DFT results

ordered PbZr0.5Ti0.5O3 (#99), -3% isotropic strain within the (001) plane / PET-OMat-S (machine-learned potential) / total energy per atom referenced to zero strain 7.787 meV/atom / mean in-plane normal stress in the tension-positive convention -2.714 GPa
W3MoSe8 (Imm2), +1.6% biaxial strain in the (010) plane, other dimensions held / PBE+D3(BJ) / mean NN distance 2.544 Å / shortest center-to-vertex distance in the W coordination polyhedron 2.539 Å / d_max from W to its first coordination shell 2.547 Å
Ag-Cu-Al compound AgCuAl2 (#8), uniaxially strained by +1.6% along [001], zero transverse strain / r2SCAN meta-GGA / DOS within ~0.2 eV of EF 0.310 states/eV per atom / Fermi-surface average of vF 10.27 10⁵ m/s
Li2PBiO6 (#146) / DFT (PBEsol) / mass density 5.669 g/cm3 / mean NN distance 1.832 Å / a-axis length 5.067 Å / lattice parameter c 13.82 Å / P-site bond length averaged over the 6 nearest neighbours 1.738 Å
TiHfS3Se (P3m1) / rVV10 / calculated bandgap 0.00 eV
Sc2AlN3 (scandium aluminum nitride) (#139), uniaxial strain ε = +1% along [110] / r2SCAN meta-GGA / V/N 10.5 Å³ per atom
Mg2ZrSnO6 (magnesium zirconium tin oxide) (#225) / DFT (PBEsol) / softest optical mode frequency at q = 0 (negative if unstable) -304.5 cm^-1 / birefringence Δn (ne − no) 0.000
LiMg14Ga (Amm2) / DFT (PBE) / DOS within ~0.4 eV of EF 0.384 states/eV per atom